Calculated properties

SiI₂CH₃* → SiICH₃* + I* on Cu(111) | RPBE//rev-vdW-DF2 (remark: not checked against measurements) | Δ_rE for separately adsorbed species: 0.54 eV
the reaction TaNI2* + H* → TaNI* + HI* on N-terminated ε-TaN(10-11) | optB88-vdW//rev-vdW-DF2 (remark: this method puts whole depositions too far uphill) | Δ_rE for separately adsorbed species: 2.47 eV
O elimination from cyclo[C(CH₂CH₃)(O)CHCHCHCH]* to give (EtCp)* + O* on Ru(0001) | r2SCAN+rVV10//rev-vdW-DF2 (remark: not checked against measurements) | Δ_rE for separately adsorbed species: -1.65 eV
reaction Rh(EtCp)(chd)* + O* → Rh(cyclo[C(CHCH3)CHCHCHCH])(chd)* + OH* on Rh(111), chd: 1,3-cyclohexadiene | optB88-vdW//rev-vdW-DF2 (remark: this method puts whole depositions too far uphill) | Δ_rE for separately adsorbed species: -1.82 eV
dissociation of adsorbed MoNF₃ into adsorbed MoNF₂ and F on Mo/N-terminated β-Mo₂N(001) | RPBE//rev-vdW-DF2 (remark: this method puts whole depositions too far uphill) | Δ_rE for separately adsorbed species: 0.38 eV
the reaction SiN(CH3)2* → N(CH3)2* + Si* on Ni-terminated δ-Ni2Si(100) (axes b < a < c) | RPBE//rev-vdW-DF2 (remark: not checked against measurements; the surface itself rearranges) | Δ_rE for separately adsorbed species: 0.29 eV
the reaction WOCl* → WO* + Cl* on W(110) | rev-vdW-DF2 (remark: this method puts whole depositions too far uphill) | Δ_rE for separately adsorbed species: 0.57 eV
acac(ads) + HCOOH(ads) → Hacac(ads) + HCOO(ads) on Mo(321), Hacac: acetylacetone (enol), acac: acetylacetonate | optB88-vdW//rev-vdW-DF2 (remark: not checked against measurements) | Δ_rE for separately adsorbed species: -0.26 eV
amorphous Al₂O₃ with 7.2 OH/nm², reaction OH* + CF3C2H4SH → C3H4F3S* + H2O, surface cell area 1.11 nm² | ωB97M-V//r2SCAN+rVV10 (remark: not checked against measurements; one patch of a glass that a learned potential made; the slab has a lower form) | ΔE_r for forming the adsorbed products from the non-interacting reactants: -0.97 eV | overall reaction energy, separated reactants to separated products: -0.04 eV | desorption energy of the gaseous by-product: 0.93 eV
clean β-Si₃N₄(0001), reaction HfCl4 → HfCl3* + Cl* (dissociative adsorption), 1.50 nm² supercell | RPBE//r2SCAN+rVV10 (remark: not checked against measurements; other bonds change too) | E(product) − E(separated reactants): -3.46 eV
the reaction cyclo[CH(SiH)CHCHCHCH]* → cyclo[CH(Si)CHCHCHCH]* + H* on Si-terminated ZrSi2(021) (axes c < a < b) | optB88-vdW//rev-vdW-DF2 (remark: not checked against measurements) | Δ_rE for separately adsorbed species: -0.47 eV
reaction TiCpCl3* + Si* → TiCpCl2* + SiCl* on Si-terminated C49-TiSi2(021) (axes a < c < b) | RPBE//rev-vdW-DF2 (remark: this method puts whole depositions too far uphill; the surface itself rearranges) | Δ_rE for separately adsorbed species: -1.39 eV